[DFT (PBEsol)] pseudomorphic Pt/Fe(100) (remark: the same calculation in r2SCAN+rVV10 missed its lab check on wetting): energy per atom to add monolayer 1 from the unstrained bulk metal (negative if it wets) = -0.70 eV, energy per atom to add monolayer 2 from the unstrained bulk metal = 0.13 eV, energy per atom to add monolayer 3 from the unstrained bulk metal = 0.03 eV, change in surface energy from the first monolayer, against the bulk metal = -1.45 J/m²
[r²SCAN+rVV10] pseudomorphic Fe/Mo(110) (remark: this method missed its lab check on wetting): energy per atom to add monolayer 1 from the unstrained bulk metal (negative if it wets) = -0.01 eV, energy per atom to add monolayer 2 from the unstrained bulk metal = 0.02 eV, energy per atom to add monolayer 3 from the unstrained bulk metal = 0.16 eV, change in surface energy from the first monolayer, against the bulk metal = -0.02 J/m², binding energy per atom of the first monolayer against free atoms (positive if bound) = 4.89 eV, energy per atom to bury the first monolayer under the substrate's top layer = 0.46 eV
[RPBE] pseudomorphic Re/Au(110) (remark: the same calculation in r2SCAN+rVV10 missed its lab check on wetting; includes a change of the substrate itself; a form with a torn or sheared substrate is lower): energy per atom to add monolayer 1 from the unstrained bulk metal (negative if it wets) = 3.15 eV, energy per atom to add monolayer 2 from the unstrained bulk metal = -0.22 eV, change in surface energy from the first monolayer, against the bulk metal = 4.05 J/m², binding energy per atom of the first monolayer against free atoms (positive if bound) = 3.90 eV, energy per atom to bury the first monolayer under the substrate's top layer = -0.79 eV
[r²SCAN+rVV10] pseudomorphic Ti/Al(110) (remark: this method missed its lab check on wetting): energy per atom to add monolayer 1 from the unstrained bulk metal (negative if it wets) = 0.33 eV, energy per atom to add monolayer 2 from the unstrained bulk metal = -0.09 eV, energy per atom to add monolayer 3 from the unstrained bulk metal = 0.08 eV, change in surface energy from the first monolayer, against the bulk metal = 0.48 J/m², binding energy per atom of the first monolayer against free atoms (positive if bound) = 4.54 eV, energy per atom to bury the first monolayer under the substrate's top layer = -1.10 eV
[RPBE] pseudomorphic Fe/Cu(111) (remark: the same calculation in r2SCAN+rVV10 missed its lab check on wetting): energy per atom to add monolayer 1 from the unstrained bulk metal (negative if it wets) = 0.56 eV, energy per atom to add monolayer 2 from the unstrained bulk metal = 0.02 eV, energy per atom to add monolayer 3 from the unstrained bulk metal = 0.09 eV, change in surface energy from the first monolayer, against the bulk metal = 1.53 J/m², binding energy per atom of the first monolayer against free atoms (positive if bound) = 3.71 eV, energy per atom to bury the first monolayer under the substrate's top layer = -0.24 eV
[rev-vdW-DF2] pseudomorphic Nb on Pt(110) (remark: the same calculation in r2SCAN+rVV10 missed its lab check on wetting): energy per atom to add monolayer 1 from the unstrained bulk metal (negative if it wets) = -0.87 eV, energy per atom to add monolayer 2 from the unstrained bulk metal = 0.25 eV, energy per atom to add monolayer 3 from the unstrained bulk metal = 0.05 eV, change in surface energy from the first monolayer, against the bulk metal = -1.27 J/m², energy per atom to bury the first monolayer under the substrate's top layer = -1.16 eV
[rev-vdW-DF2] pseudomorphic Os/Ti(0001) (remark: the same calculation in r2SCAN+rVV10 missed its lab check on wetting; the slab's magnetism may be an artefact; includes a change of the substrate itself): energy per atom to add monolayer 1 from the unstrained bulk metal (negative if it wets) = -0.05 eV, energy per atom to add monolayer 2 from the unstrained bulk metal = 0.89 eV, change in surface energy from the first monolayer, against the bulk metal = -0.10 J/m², binding energy per atom of the first monolayer against free atoms (positive if bound) = 8.76 eV, energy per atom to bury the first monolayer under the substrate's top layer = -0.37 eV
[DFT (PBEsol)] pseudomorphic Au on Mo(100) (remark: the same calculation in r2SCAN+rVV10 missed its lab check on wetting): energy per atom to add monolayer 1 from the unstrained bulk metal (negative if it wets) = -0.78 eV, energy per atom to add monolayer 2 from the unstrained bulk metal = -0.02 eV, energy per atom to add monolayer 3 from the unstrained bulk metal = 0.04 eV, change in surface energy from the first monolayer, against the bulk metal = -1.28 J/m², binding energy per atom of the first monolayer against free atoms (positive if bound) = 4.52 eV, energy per atom to bury the first monolayer under the substrate's top layer = 2.20 eV
[r²SCAN+rVV10] pseudomorphically strained Al thin film on an adsorbate-free TaC(100) substrate (remark: this method missed its lab check on wetting): energy per atom to add monolayer 1 from the unstrained bulk metal (negative if it wets) = 0.08 eV, energy per atom to add monolayer 2 from the unstrained bulk metal = -0.03 eV, energy per atom to add monolayer 3 from the unstrained bulk metal = 0.27 eV, change in surface energy from the first monolayer, against the bulk metal = 0.13 J/m², binding energy per atom of the first monolayer against free atoms (positive if bound) = 3.66 eV
[r²SCAN+rVV10] pseudomorphic V on Pt(111) (remark: this method missed its lab check on wetting; the slab's magnetism may be an artefact): energy per atom to add monolayer 1 from the unstrained bulk metal (negative if it wets) = -0.09 eV, energy per atom to add monolayer 2 from the unstrained bulk metal = -0.25 eV, energy per atom to add monolayer 3 from the unstrained bulk metal = 0.09 eV, change in surface energy from the first monolayer, against the bulk metal = -0.21 J/m², binding energy per atom of the first monolayer against free atoms (positive if bound) = 5.00 eV, energy per atom to bury the first monolayer under the substrate's top layer = -1.46 eV
[rev-vdW-DF2] pseudomorphic Au on Hf(0001) (remark: the same calculation in r2SCAN+rVV10 missed its lab check on wetting): energy per atom to add monolayer 1 from the unstrained bulk metal (negative if it wets) = -0.97 eV, energy per atom to add monolayer 2 from the unstrained bulk metal = 0.06 eV, energy per atom to add monolayer 3 from the unstrained bulk metal = 0.20 eV, change in surface energy from the first monolayer, against the bulk metal = -1.77 J/m², binding energy per atom of the first monolayer against free atoms (positive if bound) = 4.34 eV, energy per atom to bury the first monolayer under the substrate's top layer = 0.61 eV
[r²SCAN+rVV10] pseudomorphic Co on Au(111) (remark: this method missed its lab check on wetting; the reference is hcp Co, though this method puts fcc lower): energy per atom to add monolayer 1 from the unstrained bulk metal (negative if it wets) = 1.07 eV, energy per atom to add monolayer 2 from the unstrained bulk metal = 0.18 eV, energy per atom to add monolayer 3 from the unstrained bulk metal = 0.41 eV, change in surface energy from the first monolayer, against the bulk metal = 2.35 J/m²